First-principles data

Formula, Space group, Method, net magnetic moment (non-collinear calculation) [μB per formula unit]
LiAg4Fe3F14, "R-3m, No. 166", "r2SCAN, by a search for non-collinear orders", 0.00
Fe2ScIrO6, "P-3m1, No. 164", "r2SCAN, by a search for non-collinear orders", 0.00